Ag6AuIn (Pmm2, No. 25) by MACE-MPA-0 (machine-learned potential) => mixing enthalpy with respect to Pmmn Ag3In and Pmmn Ag3Au -0.884 meV atom⁻¹